Formula	Symmetry	Method	Remark	Energy relative to the composition-weighted average of Hf3MnN and Hf3VN in their Cmcm forms [meV per atom]
Hf6MnVN2	No. 38	HSE06	doubtful: the cell and its end members may not have kept one structure	-229.4